Within r2SCAN and r2SCAN+rVV10, Cu2MgSiTe3S in Cm (remark: signs depend on the cell's orientation) is found to have a Pockels coefficient (r42) of -4.15 pm/V, a Pockels coefficient (r23) of -3.67 pm/V, a Pockels coefficient (r51) of 2.08 pm/V, a Pockels coefficient (r13) of 1.91 pm/V, a Pockels coefficient (r33) of -1.65 pm/V and a Pockels coefficient (r53) of 1.22 pm/V.

C2H3InO5 in I-42d was studied in r2SCAN and r2SCAN+rVV10 (remark: signs depend on the cell's orientation), where its Pockels coefficient (r41) equals 0.22 pm/V and its Pockels coefficient (r63) equals 0.14 pm/V.